At the HSE06 on r2SCAN geometries level, a Ga atom (bonded to 4 O at 1.80 to 1.90 Å) (the lower in coupling of 2 such) in low-density a-InGaZnO4 (ρ = 5.53 g/cm³) (defect-free, melt-quenched sample 1) (remark: such values missed their lab check; a learned potential made the glass) shows a ⁷¹Ga C_Q of -23.8 MHz. At the r²SCAN level, a Ga atom (bonded to 4 O at 1.81 to 1.87 Å) in amorphous gallium zinc oxide with an atomic Ga:Zn ratio of 1:2 (defect-free, melt-quenched sample 1) (remark: such values missed their lab check; a learned potential made the glass) shows a ⁷¹Ga C_Q of -9.7 MHz and an asymmetry parameter of the nuclear quadrupole interaction of 0.16. At the HSE06 on r2SCAN geometries level, a Ga atom (bonded to 5 O; 3.81 Å from the defect) at an O vacancy (charge 0; the missing O was bonded to 2 In and 1 Ga; nearest metals In at 2.2 Å, In at 2.3 Å, Ga at 2.9 Å, In at 3.0 Å and Zn at 3.4 Å) in amorphous 2:3:1 indium-gallium-zinc oxide (remark: such values missed their lab check; a learned potential made the glass; it may ionize in a larger cell) shows a ⁷¹Ga C_Q of 14.0 MHz. According to r2SCAN with semicore states, a Ga atom (bonded to 4 O at 1.84 to 1.90 Å) (the lower in coupling of 2 such) in amorphous Ga2O3 (defect-free, melt-quenched sample 4) (remark: such values missed their lab check; a learned potential made the glass) has a ⁷¹Ga C_Q of 13.3 MHz. At the LAK on r2SCAN geometries level, a Ga atom (bonded to 4 O; 2.85 Å from the defect) at an O vacancy holding one H (charge +1; as H on metal; the missing O was bonded to 2 In and 1 Ga; nearest metals In at 1.8 Å, In at 2.0 Å, Ga at 2.8 Å, In at 3.6 Å and Ga at 3.7 Å) in amorphous indium gallium oxide with an atomic In:Ga ratio of 1:1 (remark: such values missed their lab check; a learned potential made the glass; includes a lasting rearrangement of the glass) shows a ⁷¹Ga C_Q of -18.6 MHz. According to HSE06 on r2SCAN geometries, a Ga atom (bonded to 4 O; 3.35 Å from the defect) at an O vacancy holding one H (charge -1; as H on metal; the missing O was bonded to 1 In, 1 Ga and 2 Zn; nearest metals Zn at 1.9 Å, Ga at 1.9 Å, Zn at 2.4 Å, In at 3.2 Å and Ga at 3.4 Å) in amorphous 3:1:2 indium-gallium-zinc oxide (remark: such values missed their lab check; a learned potential made the glass; it may ionize in a larger cell; metals trap two of the electrons, and in HSE06 such forms are almost never as stable as charge +1) has a ⁷¹Ga C_Q of -15.2 MHz. At the LAK on r2SCAN geometries level, a Ga atom (neighbours O at 1.80, 1.83, 1.87 and 1.93 Å; nearest metal Ga at 3.05 Å; 2.4 Å from the defect) at interstitial H (charge +1; as a hydroxyl; nearest metals Ga at 2.4 Å, Zn at 2.6 Å, In at 2.7 Å, Ga at 2.8 Å and In at 2.9 Å) in amorphous 2:2:1 indium-gallium-zinc oxide (remark: such values missed their lab check; a learned potential made the glass; the sign means little, as η is near 1) shows a ⁷¹Ga C_Q of 20.3 MHz and an asymmetry parameter of the nuclear quadrupole interaction of 0.91. At the HSE06 on r2SCAN geometries level, a Ga atom (bonded to 4 O; 3.16 Å from the defect) at an O vacancy holding one H (charge -1; as H on metal; the missing O was bonded to 1 In, 1 Ga and 1 Zn; nearest metals In at 2.0 Å, Zn at 2.1 Å, Ga at 2.6 Å, Ga at 3.2 Å and Zn at 3.5 Å) in amorphous 1:2:1 indium-gallium-zinc oxide (remark: such values missed their lab check; a learned potential made the glass; metals trap two of the electrons, and in HSE06 such forms are almost never as stable as charge +1; includes a lasting rearrangement of the glass; the sign means little, as η is near 1) shows a ⁷¹Ga C_Q of -23.0 MHz.